Calculated properties

## single Cu adatom on one layer of pseudomorphic Co on Rh(111)
transition-state theory on PBEsol results
remark: not checked against measurements; the added element's arrangement is assumed
hopping rate per path in the easiest direction at 25 °C: 5.1e+10 s⁻¹
hopping rate per path in the easiest direction at 100 °C: 1.1e+11 s⁻¹